Calculated properties

| Crystal | System | Functional | Remark | Result |
|---|---|---|---|---|
| Pt_2 on TiN(111):F, with F in all sites of the next N layer | lowest form found, including any reaction with the surface | DFT (PBEsol) | the same calculation in r2SCAN+rVV10 missed its lab check; may include a change of the surface itself; it reacts with the surface, and a lower structure may well be missing; an idealized termination | Eb/n relative to isolated adatoms (positive = attractive) 0.55 eV |
| a 2-atom Fe cluster on α-cristobalite SiO2(101) with 4.9 F per nm² | lowest form found, unreacted with the surface | rev-vdW-DF2 | the same calculation in r2SCAN+rVV10 missed its lab check; rests on an intact structure that is metastable against reacting with the surface; the flat form isn't level | Eb/n relative to isolated adatoms (positive = attractive) 1.31 eV; single-atom removal energy, referenced to an isolated adatom on the surface 2.62 eV; formation energy per atom with respect to bulk metal 3.56 eV; average binding energy per atom of the supported cluster, free-atom reference (positive = bound) 1.47 eV |
| a 2-atom W cluster on Si(100)-(2×1), with one OH and one H on each dimer, and every OH on the same side of the row | lowest form found, including any reaction with the surface | rev-vdW-DF2 | the same calculation in r2SCAN+rVV10 missed its lab check; may include a change of the surface itself; an atom lies within the surface; the lowest form lies wholly beneath the top layer; it reacts with the surface, and a lower structure may well be missing | Eb/n relative to isolated adatoms (positive = attractive) 0.34 eV |
| ZnO(101̄0)-supported Re_4 (clean surface, wurtzite phase) | lowest form found, unreacted with the surface | DFT (PBEsol) | the same calculation in r2SCAN+rVV10 missed its lab check; rests on an intact structure that is metastable against reacting with the surface; a cluster reacted with the surface in this method | Eb/n relative to isolated adatoms (positive = attractive) 3.58 eV; single-atom removal energy, referenced to an isolated adatom on the surface 5.53 eV; formation energy per atom with respect to bulk metal 3.15 eV; average binding energy per atom of the supported cluster, free-atom reference (positive = bound) 5.64 eV |